Simulation summary

Task: estimate the SevenNet-0 (machine-learned potential) result for Hf2Si2PI in P4mm (+1% uniaxial strain along [001]) (remark: doubtful: it relaxed to a cell whose proportions differ from the given one's by over 8%).
Answer: strain-induced change in total energy 0.141 meV/atom and σ_uniaxial (tensile > 0) 0.212 GPa

Task: estimate the MACE-MPA-0 (machine-learned potential) result for orthorhombic BaPbZr2O6 in No. 25 (+6.75% shear strain between [001] and [100]).
Answer: strain-induced change in total energy 11.69 meV/atom and τ_shear 3.739 GPa

Task: estimate the LDA result for hexagonal MoSeTe in No. 187 (+1% biaxial strain in the (0001) plane).
Answer: strain-induced change in total energy 2.722 meV/atom and average in-plane stress (tensile positive) 1.927 GPa

Q: What does PET-OMAD-S (machine-learned potential) give for tetragonal Sr2TiSnO6 in No. 87 (+3% uniaxial strain along [001], other dimensions held)?
A: The strain-induced change in total energy is 9.800 meV/atom and the σ_uniaxial (tensile > 0) is 7.990 GPa.

Q: What does EAM (force field) give for tetragonal TiTaCo6 in No. 123 (+2.25% shear strain between [110] and [001])?
A: The strain-induced change in total energy is 1.955 meV/atom and the τ_shear is 2.230 GPa.

Task: estimate the PET-OMat-S (machine-learned potential) result for tetragonal Li2SrNb2O7 in No. 139 (+2% biaxial strain in the (001) plane, other dimensions held).
Answer: strain-induced change in total energy 11.30 meV/atom and average in-plane stress (tensile positive) 6.978 GPa

Q: What does PBEsol give for LiScAs2O7 in C2 (-1.2% uniaxial strain along [100])?
A: The strain-induced change in total energy is 0.630 meV/atom and the σ_uniaxial (tensile > 0) is -1.118 GPa.

Q: What does PBE give for rhombohedral ordered Mg0.75Zn0.25O in No. 166 (-0.5% uniaxial strain along [0001])?
A: The strain-induced change in total energy is 0.239 meV/atom.

Task: estimate the PBEsol result for rock-salt calcium selenide (-1.2% uniaxial strain along [111]).
Answer: strain-induced change in total energy 0.829 meV/atom and σ_uniaxial (tensile > 0) -0.819 GPa

Q: What does PBE+U give for monoclinic ScCu2InO4 in No. 12 (+3.6% biaxial strain in the (100) plane)?
A: The strain-induced change in total energy is 19.69 meV/atom and the average in-plane stress (tensile positive) is 6.022 GPa.

Task: estimate the MEAM (force field) result for NiFe in Cm (+2% biaxial strain in the (001) plane, other dimensions held).
Answer: strain-induced change in total energy 10.56 meV/atom and average in-plane stress (tensile positive) 6.971 GPa

Task: estimate the MACE-MPA-0 (machine-learned potential) result for tetragonal Ba3ZrTi2O9 in No. 99 (+1% uniaxial strain along [100]).
Answer: strain-induced change in total energy 0.775 meV/atom and σ_uniaxial (tensile > 0) 1.794 GPa

Task: estimate the PW91 result for trigonal Cd2AsCl in No. 156 (+2.4% biaxial strain in the (0001) plane).
Answer: strain-induced change in total energy 7.425 meV/atom and average in-plane stress (tensile positive) 1.654 GPa

Task: estimate the PBEsol result for perovskite-type rubidium niobate in No. 38 (+2.4% uniaxial strain along [001]).
Answer: strain-induced change in total energy 2.843 meV/atom and σ_uniaxial (tensile > 0) 2.974 GPa

Task: estimate the PET-OMat-S (machine-learned potential) result for trigonal TaSiC2 in No. 156 (-3% uniaxial strain along [11-20]).
Answer: strain-induced change in total energy 10.84 meV/atom and σ_uniaxial (tensile > 0) -9.573 GPa

Task: estimate the PET-OMat-S (machine-learned potential) result for hexagonal LiCaGa in No. 187 (-0.8% biaxial strain in the (0001) plane).
Answer: strain-induced change in total energy 0.597 meV/atom and average in-plane stress (tensile positive) -0.483 GPa

Task: estimate the LDA result for MnVNP in Cc (-1.6% biaxial strain in the (001) plane).
Answer: strain-induced change in total energy 4.390 meV/atom and average in-plane stress (tensile positive) -4.036 GPa

Task: estimate the HSEsol result for CdZnO2 in P3m1 (+1% biaxial strain in the (0001) plane) (remark: doubtful: it includes the strain energy of another functional's geometry).
Answer: strain-induced change in total energy 6.694 meV/atom

Q: What does PBEsol give for B1 lead telluride (-2.4% uniaxial strain along [001])?
A: The strain-induced change in total energy is 8.610 meV/atom and the σ_uniaxial (tensile > 0) is -3.561 GPa.

Task: estimate the r2SCAN result for lanthanum dititanate pyrochlore (+2% biaxial strain in the (110) plane).
Answer: strain-induced change in total energy 10.27 meV/atom and average in-plane stress (tensile positive) 6.504 GPa

Task: estimate the rev-vdW-DF2 result for hexagonal boron phosphide (BP) in No. 187 (-1% biaxial strain in the (0001) plane).
Answer: strain-induced change in total energy 5.363 meV/atom and average in-plane stress (tensile positive) -5.430 GPa

Task: estimate the SevenNet-l3i5 (machine-learned potential) result for μ-Mo6Co7 (+1.6% biaxial strain in the (0001) plane).
Answer: strain-induced change in total energy 10.05 meV/atom and average in-plane stress (tensile positive) 7.709 GPa

Q: What does r2SCAN give for cubic Rb3Bi (-0.75% uniaxial strain along [111])?
A: The strain-induced change in total energy is 0.213 meV/atom and the σ_uniaxial (tensile > 0) is -0.202 GPa.

Task: estimate the CHGNet 0.3.0 (machine-learned potential) result for Heusler TiFe2Sn (-0.5% biaxial strain in the (001) plane).
Answer: strain-induced change in total energy 0.262 meV/atom and average in-plane stress (tensile positive) -0.609 GPa

Task: estimate the PBE result for a sheet of SnTe (+0.75% uniaxial strain in its plane, at right angles to a shortest lattice vector).
Answer: strain-induced change in total energy 0.227 meV/atom and 2D uniaxial stress σ (positive in tension) 0.236 N/m

Q: What does PBE give for InAlP2 in P-4m2 (-0.5% uniaxial strain along [110])?
A: The strain-induced change in total energy is 0.145 meV/atom and the σ_uniaxial (tensile > 0) is -0.346 GPa.

Task: estimate the PET-OMat-S (machine-learned potential) result for monoclinic AlB5P6 in No. 8 (-1.6% uniaxial strain along [100]).
Answer: strain-induced change in total energy 2.832 meV/atom and σ_uniaxial (tensile > 0) -4.300 GPa

Task: estimate the PET-OMat-S (machine-learned potential) result for TiCoSi in P-62m (-3.6% biaxial strain in the (11-20) plane).
Answer: strain-induced change in total energy 34.83 meV/atom and average in-plane stress (tensile positive) -12.26 GPa

Task: estimate the PBEsol result for cubic tungsten trioxide (WO3) in No. 221 (-1.6% biaxial strain in the (111) plane).
Answer: strain-induced change in total energy 7.220 meV/atom and average in-plane stress (tensile positive) -4.886 GPa

Q: What does PBE give for trigonal Au3Bi3In2Sn in No. 156 (+2% biaxial strain in the (0001) plane) (remark: doubtful)?
A: The strain-induced change in total energy is 3.861 meV/atom.

Task: estimate the PBEsol result for In6WO12 in R-3 (-1% uniaxial strain along [1-100]).
Answer: strain-induced change in total energy 0.619 meV/atom and σ_uniaxial (tensile > 0) -1.483 GPa

Task: estimate the PBE result for M'-type yttrium tantalate (+2% uniaxial strain along [010]).
Answer: strain-induced change in total energy 1.181 meV/atom and σ_uniaxial (tensile > 0) 1.622 GPa